DFT results

Ti4B3C in Cm was studied in BLYP (remark: doubtful: it includes the strain energy of another functional's geometry), where its ΔH_f equals -0.69 eV/atom.
BaLa2O4 (barium lanthanum oxide) in Fd-3m was studied in optB88-vdW (remark: doubtful: it includes the strain energy of another functional's geometry), where its ΔH_f equals -3.50 eV/atom.
Within DFT (PBEsol), TiW2N3 (titanium tungsten nitride) in Cm is found to have a ΔH_f of -0.96 eV/atom.
Ca2PdPtN2 (calcium palladium platinum nitride) in Pmmm was studied in revTPSS, where its mean atomic volume equals 16.7 A^3/atom.
Within HSE06 hybrid DFT, MoSi2-type AlAu2 (under uniaxial strain of +1.6% in the [110] direction, other dimensions fixed) is found to have a lowest zone-center optical phonon frequency (negative if imaginary) of 78.72 cm-1.
Sr2BiSbO6 in R-3 was studied in DFT (PBEsol), where its CBM effective mass equals 0.49 m0.
NbSrP2O8 in C2/m was studied in r2SCAN meta-GGA, where its ΔH_f equals -2.75 eV/atom.
Sc2HfSnC (scandium hafnium tin carbide) in P4/mmm was studied in DFT (PBEsol), where its DOS within ~0.2 eV of E_F equals 0.515 states/eV per atom, its VRH shear modulus G equals 88.34 GPa, its VRH Young's modulus equals 214.3 GPa, its C11 equals 248.7 GPa, its C12 equals 47.99 GPa and its C13 equals 57.23 GPa.
Within HSE06 hybrid DFT, Ga2BAs3 in Imm2 is found to have a computed band gap of 1.24 eV.
Within PET-OMat-S+D3(BJ) (machine-learned potential), SbS2 in C2/m (remark: without LO-TO splitting) is found to have a top zone-centre optical mode of 471 cm-1.
Within DFT (PBEsol), In2PbI4 in C2/m is found to have a CBM effective mass of 0.39 m0.
GaAl2N3 (gallium aluminum nitride) in P63mc (external pressure of 16 GPa) was studied in r2SCAN meta-GGA, where its ΔV/V_0 equals -6.526 %.
Within optB88-vdW, Cu2HfS3 (copper hafnium sulfide) in C2/m (remark: doubtful: it includes the strain energy of another functional's geometry) is found to have a ΔH_f of -1.05 eV/atom.
Within HSE06 hybrid DFT, ordered Ba2Mg0.5Cd0.5 in P4/mmm is found to have a DOS within ~0.2 eV of E_F of 0.991 states/eV per atom, a VRH shear modulus G of 9.39 GPa, a VRH Young's modulus of 22.73 GPa, a C11 of 28.15 GPa, a C12 of 5.78 GPa and a C13 of 7.61 GPa.
ordered Si0.1Ge0.9 in I-4m2 was studied in DFT-LDA (remark: without LO-TO splitting), where its top zone-centre optical mode equals 401 cm-1.
Al2GeS in I-42d was studied in PBE0+SOC, where its C33 equals 108.5 GPa, its C44 equals 47.82 GPa, its Poisson's ratio ν_H in the Hill approximation equals 0.270, its polycrystalline P-wave velocity equals 6.286 km/s, its speed of sound (shear waves, polycrystal) equals 3.528 km/s and its θ_D^el equals 417.5 K.